compound, space group, method, ρ_calc [g/cm3], energy relative to competing phases [meV/atom]
ThH2I2, P-3m1, r2SCAN+D4, 7.07, -112